First-principles data

Within r2SCAN, Pt on C's site in C (Fd-3m) (net spin 0 μB at charge 0 and 1 μB at charge -1, in a metastable form at charge -1) (remark: the spin is unsure; such values missed their lab check) is found to have a FWHM at 0 K of the luminescence from electron capture by a centre of charge 0 of 0.16 eV and a 0 K emission peak width (FWHM) for capture of a VBM hole by the -1 charge state of 0.18 eV. adsorbed RuF₅ reacting with adsorbed Al to give adsorbed RuF₄ plus adsorbed AlF on the Al-terminated (100) surface of RuAl precovered with 14.9 Al per nm² (supercell area of 1.07 nm²) was studied in optB88-vdW//rev-vdW-DF2 (remark: the same calculation in rev-vdW-DF2 missed its lab check on clean surfaces' barriers; the surface itself rearranges; it may split as it lands; the layer is metastable; the barrier may be too low, as DFT didn't follow the whole path; further bonds break past the saddle), where its ETS − EIS, with the reactants adsorbed separately as the initial state equals 0.37 eV. Within RPBE//rev-vdW-DF2, the reaction NH* → H* + N* on Al/Co-terminated CoAl(110) precovered with 14.3 Al per nm² (supercell area of 0.91 nm²) (remark: the surface itself rearranges) is found to have an Ea of the reverse step, with the products adsorbed apart as the reference of 1.81 eV. A surface Ge atom (bonded to 3 Ge, and to Co of the adsorbate; 0.5 Å below the adsorbate-free surface's top heavy atom) beside intact adsorbed dicobalt hexacarbonyl tert-butylacetylene on adsorbate-free Ge(100) with buckled Ge-Ge dimers in a p(2×2) arrangement (θ = 0.78 nm⁻²) was studied in r2SCAN on r2SCAN+rVV10 geometries (remark: partly dissociated, with a bond stretched by over 18%), where its ground-state q_Bader(Ge) equals 0.13 e and its final-state Bader charge of Ge, including the core-hole charge equals -0.21 e.